[PBE] TiMoSi₂ (space group Pmm2, no. 25): density of states within about 0.2 eV of the Fermi level = 0.469 states/eV per atom, mean Fermi velocity = 5.135 10⁵ m/s
[LDA] Ti₂HfCN₂ (space group I4/mmm, no. 139): density of states within about 0.2 eV of the Fermi level = 0.381 states/eV per atom
[WC] ZrMoN₂ (space group R-3m, no. 166), pressurized to 20 GPa: density of states within about 0.2 eV of the Fermi level = 0.491 states/eV per atom, mean Fermi velocity = 5.208 10⁵ m/s
[PBE] C11b TaNi₂, pressurized to 5 GPa: density of states within about 0.2 eV of the Fermi level = 0.432 states/eV per atom, mean Fermi velocity = 4.231 10⁵ m/s